NaTbS₂ [R3̄m], p-type carriers
functional: r2SCAN + spin-orbit coupling
Seebeck coefficient at 600 K and a carrier concentration of 1e+18 cm⁻³: 704 uV/K
Seebeck coefficient at 600 K and a carrier concentration of 1e+19 cm⁻³: 507 uV/K
Seebeck coefficient at 600 K and a carrier concentration of 1e+20 cm⁻³: 317 uV/K
Seebeck coefficient at 600 K and a carrier concentration of 1e+21 cm⁻³: 153 uV/K

RbScO₂ [R3̄m], conduction-band electrons
functional: HSE06 + spin-orbit coupling
Seebeck coefficient at 600 K and a carrier concentration of 1e+18 cm⁻³: -623 uV/K
Seebeck coefficient at 600 K and a carrier concentration of 1e+19 cm⁻³: -426 uV/K
Seebeck coefficient at 600 K and a carrier concentration of 1e+20 cm⁻³: -233 uV/K
Seebeck coefficient at 600 K and a carrier concentration of 1e+21 cm⁻³: -80 uV/K

LiCdBO₃ [P1̄], conduction-band electrons
functional: r2SCAN + spin-orbit coupling
Seebeck coefficient at 600 K and a carrier concentration of 1e+18 cm⁻³: -490 uV/K
Seebeck coefficient at 600 K and a carrier concentration of 1e+19 cm⁻³: -295 uV/K
Seebeck coefficient at 600 K and a carrier concentration of 1e+20 cm⁻³: -122 uV/K

PbHfS₃ [Pnma], p-type carriers
functional: HSE06 + spin-orbit coupling
Seebeck coefficient at 600 K and a carrier concentration of 1e+18 cm⁻³: 611 uV/K
Seebeck coefficient at 600 K and a carrier concentration of 1e+19 cm⁻³: 413 uV/K
Seebeck coefficient at 600 K and a carrier concentration of 1e+20 cm⁻³: 224 uV/K
Seebeck coefficient at 600 K and a carrier concentration of 1e+21 cm⁻³: 70 uV/K

Li₅SbO₅ [C2/m], p-type carriers
functional: r2SCAN + spin-orbit coupling
Seebeck coefficient at 600 K and a carrier concentration of 1e+18 cm⁻³: 827 uV/K
Seebeck coefficient at 600 K and a carrier concentration of 1e+19 cm⁻³: 629 uV/K
Seebeck coefficient at 600 K and a carrier concentration of 1e+20 cm⁻³: 431 uV/K
Seebeck coefficient at 600 K and a carrier concentration of 1e+21 cm⁻³: 240 uV/K

W₃MoTe₂Se₆ [P6̄m2], conduction-band electrons
functional: r2SCAN + spin-orbit coupling
remark: The undoped crystal's own electrons and holes change the coefficient by 10 μV/K or more up to 10¹⁹ per cm³ at 900 K, and the second set's often at heavier doping and lower temperature too. Those values hang on the gap, and on giving electrons and holes the same relaxation time. r2SCAN usually makes a gap too narrow. HSE06 gives these bands a gap of 1.08 eV
Seebeck coefficient at 600 K and a carrier concentration of 1e+18 cm⁻³: -672 uV/K
Seebeck coefficient at 600 K and a carrier concentration of 1e+19 cm⁻³: -482 uV/K
Seebeck coefficient at 600 K and a carrier concentration of 1e+20 cm⁻³: -286 uV/K
Seebeck coefficient at 600 K and a carrier concentration of 1e+21 cm⁻³: -109 uV/K

TaO(PO₄) [Pnma], conduction-band electrons
functional: HSE06 + spin-orbit coupling
Seebeck coefficient at 600 K and a carrier concentration of 1e+18 cm⁻³: -708 uV/K
Seebeck coefficient at 600 K and a carrier concentration of 1e+19 cm⁻³: -509 uV/K
Seebeck coefficient at 600 K and a carrier concentration of 1e+20 cm⁻³: -312 uV/K
Seebeck coefficient at 600 K and a carrier concentration of 1e+21 cm⁻³: -110 uV/K

α-quartz SiO₂, p-type carriers
functional: r2SCAN + spin-orbit coupling
Seebeck coefficient at 600 K and a carrier concentration of 1e+18 cm⁻³: 858 uV/K
Seebeck coefficient at 600 K and a carrier concentration of 1e+19 cm⁻³: 659 uV/K
Seebeck coefficient at 600 K and a carrier concentration of 1e+20 cm⁻³: 461 uV/K
Seebeck coefficient at 600 K and a carrier concentration of 1e+21 cm⁻³: 262 uV/K

K3AuO [Pm-3m], electrons
functional: HSE06 + spin-orbit coupling
Seebeck coefficient at 600 K and a carrier concentration of 1e+18 cm⁻³: -575 uV/K
Seebeck coefficient at 600 K and a carrier concentration of 1e+19 cm⁻³: -378 uV/K
Seebeck coefficient at 600 K and a carrier concentration of 1e+20 cm⁻³: -191 uV/K
Seebeck coefficient at 600 K and a carrier concentration of 1e+21 cm⁻³: -61 uV/K

CaAg₂S₂ [P3̄m1], conduction-band electrons
functional: HSE06 + spin-orbit coupling
Seebeck coefficient at 600 K and a carrier concentration of 1e+18 cm⁻³: -391 uV/K
Seebeck coefficient at 600 K and a carrier concentration of 1e+19 cm⁻³: -202 uV/K
Seebeck coefficient at 600 K and a carrier concentration of 1e+20 cm⁻³: -67 uV/K

Sr₂SnO₄ [Cmce], p-type carriers
functional: r2SCAN + spin-orbit coupling
remark: The holes are so heavy that they may hop rather than move in bands, which the calculation assumes
Seebeck coefficient at 600 K and a carrier concentration of 1e+18 cm⁻³: 851 uV/K
Seebeck coefficient at 600 K and a carrier concentration of 1e+19 cm⁻³: 653 uV/K
Seebeck coefficient at 600 K and a carrier concentration of 1e+20 cm⁻³: 455 uV/K
Seebeck coefficient at 600 K and a carrier concentration of 1e+21 cm⁻³: 259 uV/K

hexagonal Dy₂O₃, conduction-band electrons
functional: r2SCAN + spin-orbit coupling
Seebeck coefficient at 600 K and a carrier concentration of 1e+18 cm⁻³: -619 uV/K
Seebeck coefficient at 600 K and a carrier concentration of 1e+19 cm⁻³: -421 uV/K
Seebeck coefficient at 600 K and a carrier concentration of 1e+20 cm⁻³: -231 uV/K
Seebeck coefficient at 600 K and a carrier concentration of 1e+21 cm⁻³: -103 uV/K

V₂MoO₈ [Cmm2], conduction-band electrons
functional: HSE06 + spin-orbit coupling
Seebeck coefficient at 600 K and a carrier concentration of 1e+18 cm⁻³: -663 uV/K
Seebeck coefficient at 600 K and a carrier concentration of 1e+19 cm⁻³: -465 uV/K
Seebeck coefficient at 600 K and a carrier concentration of 1e+20 cm⁻³: -274 uV/K
Seebeck coefficient at 600 K and a carrier concentration of 1e+21 cm⁻³: -112 uV/K

BaSr(O₂)₂ [C2/m], conduction-band electrons
functional: HSE06 + spin-orbit coupling
Seebeck coefficient at 600 K and a carrier concentration of 1e+18 cm⁻³: -601 uV/K
Seebeck coefficient at 600 K and a carrier concentration of 1e+19 cm⁻³: -404 uV/K
Seebeck coefficient at 600 K and a carrier concentration of 1e+20 cm⁻³: -224 uV/K
Seebeck coefficient at 600 K and a carrier concentration of 1e+21 cm⁻³: -120 uV/K

K₂PdBr₄ [P4/mmm], p-type carriers
functional: r2SCAN + spin-orbit coupling
remark: The undoped crystal's own electrons and holes change the coefficient by 10 μV/K or more up to 10¹⁸ per cm³ at 900 K, and the second set's often at heavier doping and lower temperature too. Those values hang on the gap, and on giving electrons and holes the same relaxation time. r2SCAN usually makes a gap too narrow. HSE06 gives these bands a gap of 2.42 eV
Seebeck coefficient at 600 K and a carrier concentration of 1e+18 cm⁻³: 782 uV/K
Seebeck coefficient at 600 K and a carrier concentration of 1e+19 cm⁻³: 583 uV/K
Seebeck coefficient at 600 K and a carrier concentration of 1e+20 cm⁻³: 385 uV/K
Seebeck coefficient at 600 K and a carrier concentration of 1e+21 cm⁻³: 192 uV/K

KTl [P63/mmc], electrons
functional: HSE06 + spin-orbit coupling
Seebeck coefficient at 600 K and a carrier concentration of 1e+18 cm⁻³: 10 uV/K
Seebeck coefficient at 600 K and a carrier concentration of 1e+19 cm⁻³: -7 uV/K
Seebeck coefficient at 600 K and a carrier concentration of 1e+20 cm⁻³: -117 uV/K
Seebeck coefficient at 600 K and a carrier concentration of 1e+21 cm⁻³: -102 uV/K

NbO2F [Ima2], electrons
functional: HSE06 + spin-orbit coupling
Seebeck coefficient at 600 K and a carrier concentration of 1e+18 cm⁻³: -660 uV/K
Seebeck coefficient at 600 K and a carrier concentration of 1e+19 cm⁻³: -462 uV/K
Seebeck coefficient at 600 K and a carrier concentration of 1e+20 cm⁻³: -264 uV/K
Seebeck coefficient at 600 K and a carrier concentration of 1e+21 cm⁻³: -82 uV/K

Ca[B(OH)₄]₂·2H₂O [P2/c], p-type carriers
functional: HSE06 + spin-orbit coupling
Seebeck coefficient at 600 K and a carrier concentration of 1e+18 cm⁻³: 783 uV/K
Seebeck coefficient at 600 K and a carrier concentration of 1e+19 cm⁻³: 585 uV/K
Seebeck coefficient at 600 K and a carrier concentration of 1e+20 cm⁻³: 388 uV/K
Seebeck coefficient at 600 K and a carrier concentration of 1e+21 cm⁻³: 197 uV/K

Cs2HgF4 [I4/mmm], holes
functional: r2SCAN + spin-orbit coupling
Seebeck coefficient at 600 K and a carrier concentration of 1e+18 cm⁻³: 734 uV/K
Seebeck coefficient at 600 K and a carrier concentration of 1e+19 cm⁻³: 536 uV/K
Seebeck coefficient at 600 K and a carrier concentration of 1e+20 cm⁻³: 344 uV/K
Seebeck coefficient at 600 K and a carrier concentration of 1e+21 cm⁻³: 185 uV/K

Mg₃BN₃ [P6₃/mmc], conduction-band electrons
functional: HSE06 + spin-orbit coupling
Seebeck coefficient at 600 K and a carrier concentration of 1e+18 cm⁻³: -455 uV/K
Seebeck coefficient at 600 K and a carrier concentration of 1e+19 cm⁻³: -262 uV/K
Seebeck coefficient at 600 K and a carrier concentration of 1e+20 cm⁻³: -95 uV/K

pyrite-type SnO₂ [Pa3̄], conduction-band electrons
functional: HSE06 + spin-orbit coupling
Seebeck coefficient at 600 K and a carrier concentration of 1e+18 cm⁻³: -373 uV/K
Seebeck coefficient at 600 K and a carrier concentration of 1e+19 cm⁻³: -186 uV/K
Seebeck coefficient at 600 K and a carrier concentration of 1e+20 cm⁻³: -57 uV/K

Na₂C₂O₄ [P2₁/c], p-type carriers
functional: HSE06 + spin-orbit coupling
Seebeck coefficient at 600 K and a carrier concentration of 1e+18 cm⁻³: 846 uV/K
Seebeck coefficient at 600 K and a carrier concentration of 1e+19 cm⁻³: 647 uV/K
Seebeck coefficient at 600 K and a carrier concentration of 1e+20 cm⁻³: 448 uV/K
Seebeck coefficient at 600 K and a carrier concentration of 1e+21 cm⁻³: 248 uV/K

KBiP₂S₆ [P2₁], p-type carriers
functional: r2SCAN + spin-orbit coupling
Seebeck coefficient at 600 K and a carrier concentration of 1e+18 cm⁻³: 700 uV/K
Seebeck coefficient at 600 K and a carrier concentration of 1e+19 cm⁻³: 502 uV/K
Seebeck coefficient at 600 K and a carrier concentration of 1e+20 cm⁻³: 306 uV/K
Seebeck coefficient at 600 K and a carrier concentration of 1e+21 cm⁻³: 129 uV/K

NaIO₃ [Pnma], conduction-band electrons
functional: HSE06 + spin-orbit coupling
Seebeck coefficient at 600 K and a carrier concentration of 1e+18 cm⁻³: -693 uV/K
Seebeck coefficient at 600 K and a carrier concentration of 1e+19 cm⁻³: -495 uV/K
Seebeck coefficient at 600 K and a carrier concentration of 1e+20 cm⁻³: -300 uV/K
Seebeck coefficient at 600 K and a carrier concentration of 1e+21 cm⁻³: -124 uV/K